RuRh$_{8}$ (100) surface [#139], film thickness 12.0 Å by DFT-HSE06 => calculated energy gap 0.00 eV
In2GaAl2Sb5 [I-4m2], (100) surface, 4.5 Å film by HSEsol => calculated minimum direct energy gap 1.435 eV